Simulation summary

With HSE, we obtain for a LuSeO3F(010) slab [P21/m, #11] (film 6.9 angstroms in thickness) an ionisation energy of 7.6 eV.